Computed values

SnPbZrTiO$_6$ in R3m, #160 was studied in revPBE+U (remark: doubtful: the cell and its end members may not have kept one structure), where its energy of mixing from Pb2ZrTiO6 and Sn2ZrTiO6 in the R3m structure equals 3.033 meV/atom.